A Zn atom (neighbours O at 1.94, 1.97 and 1.98 Å; H at 1.62 Å; nearest metal Ga at 2.91 Å; 1.62 Å from the defect) at interstitial H (charge -1; as H on metal; nearest metals Zn at 1.6 Å, Ga at 1.7 Å, Zn at 3.0 Å, Zn at 3.2 Å and Ga at 3.3 Å) in InGaZnO4 (amorphous) was studied in r²SCAN (remark: not checked against measurements; a learned potential made the glass; usually not the lowest form at this charge; without the cell's charged background, about 0.2 eV higher per unit of positive charge; with the core hole its sign may differ), where its Zn 1s XPS binding energy shift (initial-state approximation) referenced to the mean of all Zn sites in the defect-free film equals 0.33 eV and its Zn 1s binding energy shift without final-state effects, relative to the same atom in the absence of the defect equals -0.47 eV.